[harmonic transition-state theory on optB88-vdW//rev-vdW-DF2] reaction RuCp2* → Ru(cyclo[CCHCHCHCH])(Cp)* + H* on Ru(10-15) precovered with 1.8 (Cp) per nm², 1.69 nm² cell (remark: the same calculation in rev-vdW-DF2 missed its lab check on clean surfaces' barriers; may be too fast, as any rise to the separated fragments isn't counted): log10 of the reaction probability per collision from the gas (300 °C, if the layer doesn't block it) = 0.0